Computed values

1. Bi4O4TeS in P4/mmm, 1 + 1 superlattice: PBEsol density of states within about 0.4 eV of the Fermi level 0.053 states/eV per atom
2. Ga2Al2SiCO2 in P3m1, no. 156, superlattice with 2/2 periodicity: PBEsol formation energy -0.62 eV per atom
3. AlSb in F-43m: MS2 formation energy -0.24 eV per atom; vs expt.: formation enthalpy = -50.2 kJ/mol, or -0.26 eV/atom (cubic, 298 K)
4. CdF2 (cadmium fluoride), sheet, double layer, interlayer rotation 180°, F–F eclipsed across the interface: LDA electron affinity 5.76 eV
5. ordered Ta0.5Nb0.5WMo in Amm2, no. 38, superlattice with 1/1 periodicity: r2SCAN+rVV10 (remark: doubtful: it includes the strain energy of another functional's geometry) formation energy -0.05 eV per atom
6. Nb2NO in R-3m: WC theoretical band gap 0.00 eV
7. MnBi2Te4, sheet, two layers, parallel, Te over a deeper Te: PBE+D3(BJ) ionization energy 4.56 eV
8. NbMoSe4 in Cm, no. 8: r2SCAN+D3(BJ) mean distance from Se to its 3 nearest neighbours 2.560 Å
9. NbS2, sheet, two layers, parallel, S over a deeper S: r²SCAN density of states within about 0.2 eV of the Fermi level 0.625 states/eV per atom
10. TiTe2 (titanium ditelluride), sheet, parallel-stacked bilayer, Te on top of Ti: PBE+D3(BJ) density of states within about 0.2 eV of the Fermi level 0.485 states/eV per atom, binding energy of the two layers 0.511 J/m²
11. ordered PbGe0.5Sn0.5 in P3m1, no. 156: r²SCAN formation energy 0.20 eV per atom
12. LaYAl2O6 in R32, no. 155, superlattice with 1/1 periodicity: PBEsol volume 10.5 Å³ per atom
13. Cu2TlInS4 in I-4, no. 82: PET-OMat-S (machine-learned potential) shear modulus (Hill average) 23.52 GPa, Young's modulus (Hill average) 62.31 GPa, elastic constant C11 77.20 GPa, elastic constant C12 49.72 GPa, elastic constant C13 50.50 GPa, elastic constant C33 76.73 GPa
14. WS2, sheet: SCAN ionization energy 5.89 eV
15. VMoN2 in P-3m1, no. 164: PBEsol volume 9.2 Å³ per atom
16. PbHgTe2, sheet, parallel-stacked bilayer, Te on top of Hg: LDA ionization energy 5.40 eV